Computed values

HSE06 predicts that MgMn2Te4 (space group Fd-3m, #227) has a theoretical electronic band gap of 0.0 eV.
r2SCAN gives Mg2Pd8Sb (space group C2/m, #12) a volume-normalized absorption cross section of a small nanosphere in water (400–700 nm) of 21 μm²/μm³ and a volume-normalized absorption cross section of a small nanosphere in water (700–1350 nm) of 5.1 μm²/μm³.